DFT results

According to PBEsol ΔSCF on r2SCAN+rVV10 geometries, a surface Hf atom (bonded to 5 O and N, and to O of the adsorbate; 1.2 Å below the adsorbate-free surface's top heavy atom) beside reacted acetic acid (split into C2H3O2 (on Hf) and H (on N)) on aminated (001)-oriented monoclinic HfO2 with surface densities of 3.8 nm⁻² for bridging NH2 and 3.8 nm⁻² for bridging OH (adsorption density 0.95 nm⁻²) (remark: its lab check passed, but had no case like this; the surface is metastable, as it has a lower form; its calibration, in a metal, may not carry over; other products may be lower; less sure for a transition metal in a compound) has an EB(Hf 4f7/2) (adsorbate-free surface E_vac = 0, calibrated to one experimental line) of 20.43 eV.

At the r2SCAN ΔSCF on r2SCAN+rVV10 geometries level, a Hf atom (in Cl3Hf; bonded to 3 Cl, and to O of the surface) of the adsorbed product of the step O-H* + HfCl4 → O-HfCl3* + HCl on dehydrated a-SiO2 surface carrying free OH groups (1.4 per nm²) alongside strained, exposed Si atoms (adsorption density 0.69 nm⁻²) (remark: its lab check passed, but had no case like this; one small patch, and a learned potential made the glass; the surface is metastable, as it has a lower form; its calibration, in a metal, may not carry over; the product may have lower forms; less sure for a transition metal in a compound) shows an EB(Hf 4f7/2) (adsorbate-free surface E_vac = 0, calibrated to one experimental line) of 23.37 eV.